First-principles data

[HSE] cubic Cs2BaPuO6 [Fm-3m]: calculated direct band gap = 2.41 eV, calculated electronic band gap E_g with SOC included = 1.90 eV, calculated direct gap E_g,dir with spin-orbit coupling included = 1.94 eV
[HSE] NaCr2RhO8 [C2/m]: calculated direct band gap = 2.32 eV, calculated electronic band gap E_g with SOC included = 2.10 eV
[HSE] Ca2ZnFeSi4O12 [C2]: calculated direct band gap = 3.54 eV
[HSE] cubic Sc(BH4)3 [Fm-3c]: calculated direct band gap = 4.93 eV, calculated electronic band gap E_g with SOC included = 4.92 eV
[HSE] orthorhombic ordered Rb0.5Li0.5YSe2 [Cmcm]: calculated direct band gap = 2.50 eV, calculated electronic band gap E_g with SOC included = 2.22 eV, calculated direct gap E_g,dir with spin-orbit coupling included = 2.47 eV
[HSE] K2OsCdH6 [P-3m1]: calculated direct band gap = 3.51 eV, calculated electronic band gap E_g with SOC included = 3.08 eV, calculated direct gap E_g,dir with spin-orbit coupling included = 3.35 eV
[HSE] Na3PmDy2Te6 [C2/m] (remark: 4f levels left out): calculated direct band gap = 2.38 eV, calculated electronic band gap E_g with SOC included = 1.44 eV, calculated direct gap E_g,dir with spin-orbit coupling included = 2.25 eV
[HSE] hexagonal Zn4OF6 [P63mc]: calculated direct band gap = 4.43 eV, calculated electronic band gap E_g with SOC included = 4.43 eV
[HSE] ZnSbAsO6 [P-31c]: calculated direct band gap = 3.96 eV, calculated electronic band gap E_g with SOC included = 3.83 eV, calculated direct gap E_g,dir with spin-orbit coupling included = 3.96 eV
[r²SCAN] PbPdP2O7 [Pnma]: calculated direct band gap = 0.96 eV, calculated electronic band gap E_g with SOC included = 0.92 eV
[HSE] Fr2KCrCl6 [Fm-3m]: calculated direct band gap = 4.19 eV, calculated electronic band gap E_g with SOC included = 4.15 eV
[HSE] SrTh(BO3)2 [R-3]: calculated direct band gap = 6.38 eV, calculated electronic band gap E_g with SOC included = 6.33 eV, calculated direct gap E_g,dir with spin-orbit coupling included = 6.33 eV
[HSE] K3AgPu2S6 [C2/m]: calculated direct band gap = 1.36 eV
[HSE] tetragonal (PCl4)(Cl3) [P-421m]: calculated direct band gap = 3.92 eV, calculated electronic band gap E_g with SOC included = 3.84 eV
[HSE] monoclinic Cs2Mg3VF12 [C2/m]: calculated direct band gap = 3.43 eV
[HSE] CsCl-type thallium bromide [Pm-3m]: calculated direct band gap = 2.46 eV, calculated electronic band gap E_g with SOC included = 1.79 eV, calculated direct gap E_g,dir with spin-orbit coupling included = 2.25 eV [observed: smallest direct gap = 3.02 eV, band gap = 2.7 eV (CsCl type, approximate)]
[HSE] monoclinic CaAu(SeO3)2 [C2/c]: calculated direct band gap = 2.36 eV, calculated electronic band gap E_g with SOC included = 2.29 eV
[HSE] triclinic Tl2BiAuBr6 [P1]: calculated direct band gap = 3.20 eV, calculated electronic band gap E_g with SOC included = 2.64 eV, calculated direct gap E_g,dir with spin-orbit coupling included = 2.92 eV
[HSE] monoclinic Na3Bi2InS6 [C2/m]: calculated direct band gap = 2.67 eV, calculated electronic band gap E_g with SOC included = 1.88 eV, calculated direct gap E_g,dir with spin-orbit coupling included = 2.13 eV
[HSE] monoclinic Mn4RhS8 [C2/m]: calculated direct band gap = 0.35 eV
[HSE] monoclinic C4H6Mn2O6 [P21/c]: calculated direct band gap = 4.77 eV
[HSE] monoclinic Sr2HoPaBi4 [P2/m] (remark: 4f levels left out): calculated direct band gap = 0.42 eV
[HSE] triclinic TlCdFe2Cl8 [P1]: calculated direct band gap = 2.59 eV, calculated electronic band gap E_g with SOC included = 1.49 eV
[r²SCAN] monoclinic CaPbSiO5 [C2/c]: calculated direct band gap = 2.49 eV, calculated electronic band gap E_g with SOC included = 2.41 eV
[HSE] monoclinic SrV4O10 [Cm]: calculated direct band gap = 1.69 eV
[HSE] Na6InCl8 [Fm-3m]: calculated direct band gap = 1.18 eV
[HSE] Cm(CN2)F [Cmcm]: calculated direct band gap = 4.10 eV, calculated electronic band gap E_g with SOC included = 4.05 eV
[HSE] monoclinic KErP2S7 [P21/c] (remark: 4f levels left out): calculated direct band gap = 3.77 eV
[HSE] argyrodite Ag7PSe6: calculated direct band gap = 1.36 eV, calculated electronic band gap E_g with SOC included = 1.31 eV
[HSE] trigonal BaAlPbH [P3m1]: calculated direct band gap = 0.82 eV, calculated electronic band gap E_g with SOC included = 0.43 eV, calculated direct gap E_g,dir with spin-orbit coupling included = 0.43 eV
[HSE] zircon-type hafnium silicate: calculated direct band gap = 7.63 eV, calculated electronic band gap E_g with SOC included = 7.24 eV, calculated direct gap E_g,dir with spin-orbit coupling included = 7.63 eV [observed: HfSiO4 (amorphous): band gap = 6.0 eV]
[HSE] dolomite-type SrSn(BO3)2: calculated direct band gap = 6.29 eV, calculated electronic band gap E_g with SOC included = 5.77 eV, calculated direct gap E_g,dir with spin-orbit coupling included = 6.28 eV